DFT results

According to r²SCAN with semicore states, an O atom (bonded to 2 In and 1 Zn at 1.88 to 2.08 Å) in a-InGaZnO₄ at a low density of 5.24 g/cm³ (defect-free quenched configuration #8) (remark: such values missed their lab check; a learned potential made the glass) has an oxygen-17 quadrupolar coupling C_Q of 5.47 MHz.